Simulation summary

HSE06 with spin-orbit coupling where it matters, at 300 K gives chalcopyrite CuGaS<sub>2</sub> (space group I-42d, tetragonal) a density-of-states mass of the holes in HSE06 of 0.85 mₑ.